With scalar-relativistic r²SCAN, we obtain for a free pair of neutral potassium and scandium atoms (lowest electronic state found, unrestricted calculation) (remark: spin-contaminated, so the true ground state's may differ) a Nα − Nβ at R = 0.5 Å of 0.00.

With scalar-relativistic r²SCAN, we obtain for an isolated pair of neutral Be and Ge atoms (lowest electronic state found, spin-unrestricted) a Nα − Nβ at R = 0.35 Å of 0.00, a Nα − Nβ at R = 0.4 Å of 0.00, a Nα − Nβ at R = 0.45 Å of 0.00, a Nα − Nβ at R = 0.5 Å of 0.00, a Nα − Nβ at R = 0.6 Å of 0.00 and a Nα − Nβ at R = 0.7 Å of 0.00.

With scalar-relativistic Hartree-Fock, we obtain for an isolated pair of neutral Ne and Y atoms (lowest electronic state found, spin-unrestricted) (remark: unlike r2SCAN's) a Nα − Nβ at R = 0.6 Å of 3 and a Nα − Nβ at R = 1 Å of 3.

Calculations on a free pair of neutral iron and mercury atoms (lowest electronic state found, unrestricted calculation) with scalar-relativistic PBE0 (remark: unlike r2SCAN's) yield a Nα − Nβ at R = 1.5 Å of 4.

With scalar-relativistic LDA, we obtain for a free pair of neutral lithium and bismuth atoms (lowest electronic state found, unrestricted calculation) (remark: unlike r2SCAN's) a Nα − Nβ at R = 1.6 Å of 0.00.

Calculations on a free pair of neutral iron and cadmium atoms (lowest electronic state found, unrestricted calculation) with scalar-relativistic Hartree-Fock (remark: unlike r2SCAN's) yield a Nα − Nβ at R = 0.6 Å of 2, a Nα − Nβ at R = 0.7 Å of 2, a Nα − Nβ at R = 0.8 Å of 2, a Nα − Nβ at R = 0.9 Å of 2, a Nα − Nβ at R = 1.3 Å of 6 and a Nα − Nβ at R = 1.4 Å of 6.

With scalar-relativistic LDA, we obtain for a free pair of neutral oxygen and iridium atoms (lowest electronic state found, unrestricted calculation) (remark: unlike r2SCAN's) a Nα − Nβ at R = 0.6 Å of 1.

With scalar-relativistic Hartree-Fock, we obtain for a free pair of neutral iron and cesium atoms (lowest electronic state found, unrestricted calculation) (remark: unlike r2SCAN's) a Nα − Nβ at R = 1.5 Å of 3, a Nα − Nβ at R = 1.6 Å of 3, a Nα − Nβ at R = 1.8 Å of 3, a Nα − Nβ at R = 2.4 Å of 5 and a Nα − Nβ at R = 2.6 Å of 5.

With scalar-relativistic MP2, we obtain for a free pair of neutral phosphorus and technetium atoms (lowest electronic state found, unrestricted calculation) (remark: unlike r2SCAN's) a Nα − Nβ at R = 0.9 Å of 0.00, a Nα − Nβ at R = 1.3 Å of 0.00, a Nα − Nβ at R = 1.8 Å of 0.00 and a Nα − Nβ at R = 2 Å of 0.00.

Calculations on a free pair of neutral chromium and lead atoms (lowest electronic state found, unrestricted calculation) with scalar-relativistic r²SCAN yield a Nα − Nβ at R = 0.8 Å of 0.00 and a Nα − Nβ at R = 0.9 Å of 0.00.

With scalar-relativistic MP2, we obtain for an isolated pair of neutral S and Sc atoms (lowest electronic state found, spin-unrestricted) (remark: less sure, as one determinant describes the pair poorly; unlike r2SCAN's) a Nα − Nβ at R = 1.1 Å of 3.

Calculations on a free pair of neutral niobium and ruthenium atoms (lowest electronic state found, unrestricted calculation) with scalar-relativistic ωB97M-V (remark: unlike r2SCAN's) yield a Nα − Nβ at R = 0.45 Å of 1 and a Nα − Nβ at R = 0.5 Å of 1.

With scalar-relativistic r²SCAN, we obtain for a free pair of neutral helium and niobium atoms (lowest electronic state found, unrestricted calculation) a Nα − Nβ at R = 1.3 Å of 5, a Nα − Nβ at R = 1.4 Å of 5, a Nα − Nβ at R = 1.5 Å of 5, a Nα − Nβ at R = 1.6 Å of 5, a Nα − Nβ at R = 1.8 Å of 5 and a Nα − Nβ at R = 2 Å of 5.

With scalar-relativistic Hartree-Fock, we obtain for a free pair of neutral iron and bismuth atoms (lowest electronic state found, unrestricted calculation) (remark: unlike r2SCAN's) a Nα − Nβ at R = 2 Å of 3, a Nα − Nβ at R = 2.2 Å of 3 and a Nα − Nβ at R = 2.4 Å of 3.

Calculations on a free pair of neutral scandium atoms (lowest electronic state found, unrestricted calculation) with scalar-relativistic r²SCAN (remark: spin-contaminated, so the true ground state's may differ) yield a Nα − Nβ at R = 0.9 Å of 0.00.

Calculations on a free pair of neutral oxygen and iodine atoms (lowest electronic state found, unrestricted calculation) with scalar-relativistic r²SCAN yield a Nα − Nβ at R = 0.2 Å of 1, a Nα − Nβ at R = 0.25 Å of 1, a Nα − Nβ at R = 0.3 Å of 1, a Nα − Nβ at R = 0.35 Å of 1, a Nα − Nβ at R = 0.4 Å of 1 and a Nα − Nβ at R = 0.45 Å of 1.

Calculations on a free pair of neutral tin and cesium atoms (lowest electronic state found, unrestricted calculation) with scalar-relativistic ωB97M-V (remark: unlike r2SCAN's) yield a Nα − Nβ at R = 0.7 Å of 3 and a Nα − Nβ at R = 2.6 Å of 1.

With scalar-relativistic Hartree-Fock, we obtain for a free pair of neutral helium and platinum atoms (lowest electronic state found, unrestricted calculation) (remark: unlike r2SCAN's) a Nα − Nβ at R = 1.6 Å of 2.

With scalar-relativistic Hartree-Fock, we obtain for a free pair of neutral zirconium and mercury atoms (lowest electronic state found, unrestricted calculation) (remark: unlike r2SCAN's) a Nα − Nβ at R = 0.35 Å of 2, a Nα − Nβ at R = 0.4 Å of 6, a Nα − Nβ at R = 0.45 Å of 4 and a Nα − Nβ at R = 0.9 Å of 4.

Calculations on a free pair of neutral sulfur and argon atoms (lowest electronic state found, unrestricted calculation) with scalar-relativistic r²SCAN yield a Nα − Nβ at R = 0.45 Å of 0.00, a Nα − Nβ at R = 0.5 Å of 0.00, a Nα − Nβ at R = 0.6 Å of 0.00, a Nα − Nβ at R = 0.7 Å of 4, a Nα − Nβ at R = 0.8 Å of 4 and a Nα − Nβ at R = 0.9 Å of 0.00.

With scalar-relativistic r²SCAN, we obtain for a free pair of neutral rubidium and lutetium atoms (lowest electronic state found, unrestricted calculation) a Nα − Nβ at R = 3.25 Å of 2.

With scalar-relativistic r²SCAN, we obtain for an isolated pair of neutral Sn and Pb atoms (lowest electronic state found, spin-unrestricted) a Nα − Nβ at R = 1 Å of 0.00, a Nα − Nβ at R = 1.1 Å of 0.00, a Nα − Nβ at R = 1.2 Å of 0.00, a Nα − Nβ at R = 1.3 Å of 0.00, a Nα − Nβ at R = 1.4 Å of 0.00 and a Nα − Nβ at R = 1.5 Å of 0.00.

With scalar-relativistic Hartree-Fock, we obtain for a free pair of neutral cobalt and rhodium atoms (lowest electronic state found, unrestricted calculation) (remark: unlike r2SCAN's) a Nα − Nβ at R = 1.5 Å of 4, a Nα − Nβ at R = 1.8 Å of 6 and a Nα − Nβ at R = 2 Å of 6.

With scalar-relativistic CCSD(T), we obtain for a free pair of neutral boron and fluorine atoms (lowest electronic state found, unrestricted calculation) (remark: unlike r2SCAN's) a Nα − Nβ at R = 0.25 Å of 0.00 and a Nα − Nβ at R = 0.3 Å of 0.00.